DFT results

Compound; Symmetry; Case; Theory; Remark; Result
tetragonal intermetallic YFe8Al4; I4/mmm; -; r²SCAN + spin-orbit coupling; -; "anisotropy constant K 0.0030 MJ/m³; magnetic anisotropy energy (MAE) 0.0004 meV per magnetic atom"
Ti3VFe2; P4/mmm; -; DFT-r2SCAN; -; magnetization M 0.06 μ_B/atom
IrO2(101)/rhombohedral GeTe(11-20) Schottky contact; -; -; r²SCAN+rVV10 with HSE06 band edges; this method failed a lab check: a barrier's change between two metals on one substrate; hole Schottky barrier 0.22 eV
monoclinic HfO2; -; W_Hf-O_i associate; DFT-HSE06; -; E_bind for W_Hf^•• + O_i^•• ⇌ (W_Hf-O_i)^•••• (positive = bound) -0.86 eV
Fe3Al2Si3(001)/Ge4As2Te7(0001); -; -; r²SCAN+rVV10 with HSE06 band edges; this method missed its lab check; conduction band step from Ge4As2Te7 to Fe3Al2Si3 0.80 eV
Fm-3m LaBi(100) on Pbca ZnAs(100); -; -; r²SCAN+rVV10 with HSE06 band edges; this method failed a lab check: a barrier's change between two metals on one substrate; "electron Schottky barrier 0.53 eV; hole Schottky barrier 0.37 eV"
monoclinic intermetallic Pt2Au2Zn3; C2/m; Au-197 Mossbauer data; DFT-r2SCAN; -; "gold quadrupole splitting Δ 2.16 mm/s; main component Vzz of the EFG tensor at Au 20.0 ×10²¹ V/m²; Au quadrupolar asymmetry parameter ηQ 0.34"
Bi2SiO5; C2/c; holes; r²SCAN + spin-orbit coupling; The holes are so heavy that they may hop rather than move in bands, which the calculation assumes; Seebeck coefficient α for a doping density of 1e+21/cm³ at 300 K 163 uV/K